HSE06 run on (010)-oriented MoInO4 surface (space group Cmmm), 6.8 Å slab finished: magnetization M = 0.17 μB/atom
PBEsol run on (110)-oriented NbFe2In surface (space group Fm-3m), 8.6 Å slab finished: magnetization M = 0.47 μB/atom
r2SCAN run on (110)-oriented MnPd3Al4 surface (space group P4/mmm), 10.5 Å slab finished: magnetization M = 0.44 μB/atom
PBEsol run on (010)-oriented Sc3CoCu2 surface (space group Cmmm), 6.7 Å slab finished: magnetization M = 0.02 μB/atom